Calculated properties

amorphous SiO2 surface with an OH density of 4.1 nm⁻², reaction BuPO3H2 → O2P(OH)Bu* + H* (by O-H scission, opening one of the surface's Si-O bonds; BuPO3H2 = butylphosphonic acid), 1.45 nm² cell / optB88-vdW//r2SCAN+rVV10 (remark: r2SCAN+rVV10 missed its lab check on barriers; an unconfirmed saddle; one patch of a glass that a learned potential made; the slab has a lower form) / transition-state energy relative to the adsorbed state: 0.41 eV / saddle-point energy relative to the isolated reactants: -1.33 eV
Ge-doped orthorhombic Pbcn HfO2 with 25% of cation sites doped, stress-free, one quasi-random Hf24Ge8O64 cell / HSE06 on r2SCAN+rVV10 geometries (remark: not checked against measurements; the monoclinic phase is strongly distorted) / relative energy with respect to the monoclinic phase: -7.0 meV per formula unit
Ru(0001) with 4.0×10¹⁴ cm⁻² Br adsorbed on the terrace, etch step *RuBr + *Br → RuBr2(g) (the Ru is an adatom, and takes Br from the terrace), 1.01 nm² cell / rev-vdW-DF2//r2SCAN+rVV10 (remark: not checked against measurements; a higher saddle may lie on the way) / activation energy: 0.44 eV / barrier for the reverse step, starting from the adsorbed products: 0.33 eV
InP in F-43m, in tension along [221], other stresses relaxed / DFT (r2SCAN) / energy relative to the unstrained structure at 15% tensile strain: 148.1 meV per atom / energy relative to the unstrained structure at 17.5% tensile strain: 191.1 meV per atom / energy relative to the unstrained structure at 20% tensile strain: 235.4 meV per atom / energy relative to the unstrained structure at 22.5% tensile strain: 279.2 meV per atom
an extra Ba atom in hydrogenated amorphous silicon nitride (SiN:H) with 20% H, Fermi level at mid-gap / r2SCAN+rVV10 on r2SCAN geometries (remark: not checked against measurements; the glass is a bond-switching model; no lower charge was tried) / most stable charge state: 0.00 e
gas-phase dissociative electron attachment e⁻ + iPrNH2 → (CH3)2CNH2 + H⁻, parent molecule: isopropylamine / r2SCAN-D4//ωB97X-D3(BJ) (remark: not checked against measurements) / thermochemical threshold at 0 K: 2.88 eV
the gas-phase dissociative electron attachment e⁻ + Co(CO)2(NO)(NCMe) → Co(CO)2(NCMe)⁻ + NO, NCMe: acetonitrile / ωB97M-V//ωB97X-D3(BJ) (remark: not checked against measurements; the double hybrid and the other functionals disagree; spin-contaminated) / thermochemical threshold at 0 K: 1.46 eV
hexagonal tantalum nitride in P-6m2, substitutional Al impurity at the N site / DFT (r2SCAN) / Al Bader charge: 1.62 e / local magnetic moment on Al: 0.0 Bohr magnetons / relaxation volume ΔV_rel: 13.8 Å3 / nearest Al–Ta separation: 2.36 angstrom / nearest Al–N separation: 2.94 angstrom
gaseous SiH3(dmae), name: (2-dimethylaminoethoxy)silane / ωB97X-D3(BJ) / stockholder (Hirshfeld) charge on Si: 0.33 e / Hirshfeld net atomic charge of each hydrogen atom bonded only to the central silicon atom: -0.09 e / Hirshfeld charge on the 2-dimethylaminoethoxo ligand: -0.04 e
molybdenum (110) surface, bare before adsorption, with 21.5 × 10¹⁴ F atoms/cm² adsorbed, removal of one surface atom as MoF6(g), 0.84 nm² cell / rev-vdW-DF2//r2SCAN+rVV10 (remark: not checked against measurements; a rebuilt layer, which a real surface needn't reach; an upper bound) / ΔE_removal at the most favorable site found, with any ligands drawn from the surface: 0.47 eV
P21/c monoclinic phase of ZrO2 with Al dopants at 12.5% of cation sites and charge-neutralizing O vacancies at 3.12% of sites, stress-free, one quasi-random Zr28Al4O62 cell / DFT (LDA) (remark: not checked against measurements; the polar phase is strongly distorted) / ΔE vs. Pca2_1: -17.8 meV per formula unit
gaseous (CF3)2C=CH2, name: hexafluoroisobutene / PBE0-D3(BJ)//ωB97X-D3(BJ) (remark: this method's mean absolute error is over its lab check's limit) / adiabatic electron affinity: 0.49 eV